Computed values

At the r²SCAN on HSE06 geometries level, Ga on the Si site in beta-CSi (3C polytype, charge 0, spin 1/2, about C3v symmetry, nucleus: Si with 4 C at 1.87 to 1.89 Å, 4.9 Å from the atom with the most spin, mean of 3 alike) (remark: the isotropic part lacks core polarization) shows an isotropic hyperfine interaction with the ²⁹Si nucleus of 2.76 MHz and a ²⁹Si anisotropic hyperfine parameter b (with A∥ = a + 2b) of -1.74 MHz.